Simulation summary

With DFT (r2SCAN), we obtain for RuAg2SbO6 in Pm, #6 a net magnetization of 0.15 Bohr magnetons per atom.
With DFT (r2SCAN), we obtain for CoCuCs2S2Cl in Cccm, #66 a net magnetization of 0.00 Bohr magnetons per atom.
Calculations on Nb2I6Cl in P-1, #2 with r2SCAN+D4 yield a net magnetization of 0.00 Bohr magnetons per atom.
Calculations on V2ZrLi2O5 in C2/m, #12 with DFT (r2SCAN) yield a net magnetization of 0.00 Bohr magnetons per atom.